First-principles data

We ran r²SCAN on Rh3Al (I4/mmm, No. 139) and found that its elastic constant (C11) is 326 GPa, its elastic constant (C12) is 206 GPa, its elastic constant (C13) is 189 GPa, its elastic constant (C33) is 349 GPa, its elastic constant (C44) is 146 GPa and its elastic constant (C66) is 132 GPa.
When C11H11N3O4 (P-1, No. 2) is calculated with r2SCAN+rVV10, the elastic constant (C45) is 0.5 GPa, the elastic constant (C46) is 0.8 GPa and the elastic constant (C56) is -0.7 GPa.
When La3Au4Si2 (C2/m) is calculated with r²SCAN, the elastic constant (C11) is 130 GPa, the elastic constant (C12) is 71.9 GPa, the elastic constant (C13) is 65.1 GPa, the elastic constant (C22) is 177 GPa, the elastic constant (C23) is 70.5 GPa and the elastic constant (C33) is 130 GPa.
We ran r2SCAN+rVV10 on SeF (P1, No. 1) and found that its elastic constant (C44) is 4.6 GPa, its elastic constant (C55) is 10.4 GPa, its elastic constant (C66) is 9.7 GPa, its elastic constant (C14) is 1.2 GPa, its elastic constant (C15) is -2.2 GPa and its elastic constant (C16) is -0.4 GPa.
We ran r2SCAN+rVV10 on AgCuHgGeSe4 (I-4, No. 82) and found that its elastic constant (C16) is -0.6 GPa.
When Ba3Ag4Au2 (C2/m, No. 12) is calculated with r²SCAN, the elastic constant (C44) is 17.8 GPa, the elastic constant (C55) is 17.0 GPa, the elastic constant (C66) is 18.0 GPa, the elastic constant (C15) is -8.3 GPa, the elastic constant (C25) is -9.9 GPa and the elastic constant (C35) is -8.5 GPa.
We ran r²SCAN on HfGa (I4_1/amd, No. 141) and found that its elastic constant (C11) is 219 GPa, its elastic constant (C12) is 96.7 GPa, its elastic constant (C13) is 71.1 GPa, its elastic constant (C33) is 291 GPa, its elastic constant (C44) is 73.4 GPa and its elastic constant (C66) is 146 GPa.
We ran r²SCAN on MnPt9Zn2 (P4/mmm, No. 123) and found that its elastic constant (C11) is 308 GPa, its elastic constant (C12) is 192 GPa, its elastic constant (C13) is 196 GPa, its elastic constant (C33) is 305 GPa, its elastic constant (C44) is 102 GPa and its elastic constant (C66) is 102 GPa.
We ran r2SCAN+rVV10 on C5H9N9O2S (P-1) and found that its elastic constant (C11) is 22.8 GPa, its elastic constant (C12) is 17.9 GPa, its elastic constant (C13) is 13.1 GPa, its elastic constant (C22) is 34.7 GPa, its elastic constant (C23) is 12.4 GPa and its elastic constant (C33) is 37.3 GPa.
We ran r²SCAN on maximum microcline (KAlSi3O8) and found that its elastic constant (C11) is 165 GPa, its elastic constant (C12) is 20.6 GPa, its elastic constant (C13) is 30.5 GPa, its elastic constant (C22) is 156 GPa, its elastic constant (C23) is 52.3 GPa and its elastic constant (C33) is 97.4 GPa.
When Sc3IrAl3Si2 (P-62m, No. 189) is calculated with r²SCAN, the elastic constant (C11) is 218 GPa, the elastic constant (C12) is 59.2 GPa, the elastic constant (C13) is 74.6 GPa, the elastic constant (C33) is 234 GPa and the elastic constant (C44) is 109 GPa.
We ran r²SCAN on MnScGaS4 (Pnma, No. 62) and found that its elastic constant (C44) is 35.5 GPa, its elastic constant (C55) is 34.3 GPa and its elastic constant (C66) is 31.6 GPa.
We ran r2SCAN+rVV10 on C2S2Cl4 (P2_1/c, No. 14) and found that its elastic constant (C46) is 4.9 GPa.
We ran r2SCAN+rVV10 on Ba4SnI4 (C2/m) and found that its elastic constant (C11) is 17.7 GPa, its elastic constant (C12) is 11.6 GPa, its elastic constant (C13) is 4.0 GPa, its elastic constant (C22) is 31.0 GPa, its elastic constant (C23) is 3.6 GPa and its elastic constant (C33) is 31.4 GPa.
We ran r²SCAN on CuAgGa (C2/m) and found that its elastic constant (C44) is 49.1 GPa, its elastic constant (C55) is 43.7 GPa, its elastic constant (C66) is 41.9 GPa, its elastic constant (C15) is 9.9 GPa, its elastic constant (C25) is 3.2 GPa and its elastic constant (C35) is -25.6 GPa.
We ran r²SCAN on CsAu(NH3) (C2/c, No. 15) and found that its elastic constant (C44) is 3.8 GPa, its elastic constant (C55) is 10.2 GPa, its elastic constant (C66) is 4.2 GPa, its elastic constant (C15) is -0.4 GPa, its elastic constant (C25) is 0.4 GPa and its elastic constant (C35) is 0.1 GPa.
When C2H4N8O2Rb2 (P2_1/c, No. 14) is calculated with r2SCAN+rVV10, the elastic constant (C44) is 7.5 GPa, the elastic constant (C55) is 7.1 GPa, the elastic constant (C66) is 21.1 GPa, the elastic constant (C15) is 2.5 GPa, the elastic constant (C25) is 4.7 GPa and the elastic constant (C35) is 6.9 GPa.
When Ni3ZnN (Pm-3m, No. 221) is calculated with r²SCAN, the elastic constant (C11) is 371 GPa, the elastic constant (C12) is 139 GPa and the elastic constant (C44) is 57.1 GPa.
When Ca8Ga2Si (C2/m, No. 12) is calculated with r²SCAN, the elastic constant (C11) is 45.2 GPa, the elastic constant (C12) is 17.9 GPa, the elastic constant (C13) is 14.1 GPa, the elastic constant (C22) is 63.1 GPa, the elastic constant (C23) is 20.0 GPa and the elastic constant (C33) is 52.6 GPa.
When C3H5CuN4S (P2_1/c, No. 14) is calculated with r2SCAN+rVV10, the elastic constant (C11) is 32.4 GPa, the elastic constant (C12) is 8.1 GPa, the elastic constant (C13) is 16.5 GPa, the elastic constant (C22) is 46.9 GPa, the elastic constant (C23) is 14.1 GPa and the elastic constant (C33) is 44.4 GPa.
We ran r²SCAN on HfNbCuSi2 (C2/m, No. 12) and found that its elastic constant (C44) is 134 GPa, its elastic constant (C55) is 105 GPa, its elastic constant (C66) is 118 GPa, its elastic constant (C15) is 9.5 GPa, its elastic constant (C25) is 1.9 GPa and its elastic constant (C35) is 1.4 GPa.
When Pd4AuIn (C2/m) is calculated with r²SCAN, the elastic constant (C11) is 232 GPa, the elastic constant (C12) is 153 GPa, the elastic constant (C13) is 120 GPa, the elastic constant (C22) is 199 GPa, the elastic constant (C23) is 146 GPa and the elastic constant (C33) is 208 GPa.
We ran r²SCAN on ordered Mg0.25Zn0.75F2 (Cm, No. 8) and found that its elastic constant (C11) is 119 GPa, its elastic constant (C12) is 65.8 GPa, its elastic constant (C13) is 67.8 GPa, its elastic constant (C22) is 133 GPa, its elastic constant (C23) is 65.7 GPa and its elastic constant (C33) is 163 GPa.
We ran r²SCAN on SrZnP2 (Pnma, No. 62) and found that its elastic constant (C44) is 32.7 GPa, its elastic constant (C55) is 37.6 GPa and its elastic constant (C66) is 35.1 GPa.
When CrP (Pnma, No. 62) is calculated with r²SCAN, the elastic constant (C11) is 170 GPa, the elastic constant (C12) is 16.1 GPa, the elastic constant (C13) is 50.4 GPa, the elastic constant (C22) is 173 GPa, the elastic constant (C23) is 50.5 GPa and the elastic constant (C33) is 216 GPa.
We ran r²SCAN on SrCaZn4 (Imm2) and found that its elastic constant (C44) is 22.3 GPa, its elastic constant (C55) is 28.4 GPa and its elastic constant (C66) is 13.3 GPa.
When Fe2(TeO3)3 (Pnma) is calculated with r2SCAN+U, the elastic constant (C11) is 93.1 GPa, the elastic constant (C12) is 14.8 GPa, the elastic constant (C13) is 10.9 GPa, the elastic constant (C22) is 140 GPa, the elastic constant (C23) is 18.7 GPa and the elastic constant (C33) is 97.6 GPa.
We ran r²SCAN on CaAu7Zn5 (Imm2) and found that its elastic constant (C44) is 25.2 GPa, its elastic constant (C55) is 11.7 GPa and its elastic constant (C66) is 5.2 GPa.
We ran r2SCAN+rVV10 on ScCr2Te4 (C2/m) and found that its elastic constant (C11) is 87.9 GPa, its elastic constant (C12) is 33.7 GPa, its elastic constant (C13) is 29.6 GPa, its elastic constant (C22) is 93.2 GPa, its elastic constant (C23) is 34.7 GPa and its elastic constant (C33) is 98.8 GPa.
We ran r²SCAN on gamma-BaAlF5 (P2_1, No. 4) and found that its elastic constant (C11) is 122 GPa, its elastic constant (C12) is 48.5 GPa, its elastic constant (C13) is 49.9 GPa, its elastic constant (C22) is 63.8 GPa, its elastic constant (C23) is 41.3 GPa and its elastic constant (C33) is 111 GPa.
When O-form P2O5 is calculated with r²SCAN, the elastic constant (C44) is 8.3 GPa, the elastic constant (C55) is 40.0 GPa and the elastic constant (C66) is 39.2 GPa.
We ran r²SCAN on SrO2 (Immm, No. 71) (remark: elastically unstable) and found that its elastic constant (C44) is 34.9 GPa, its elastic constant (C55) is 52.7 GPa and its elastic constant (C66) is -11.1 GPa.